formula	symmetry	system	functional	highest power factor over relaxation time (with a coefficient of at least 100 microvolt per K, 300 K) [×10¹⁰ W/(m K² s)]	highest power factor over relaxation time (with a coefficient of at least 100 microvolt per K, 600 K) [×10¹⁰ W/(m K² s)]
In2AlP3	I-4m2	holes	HSE06+SOC	8.9	36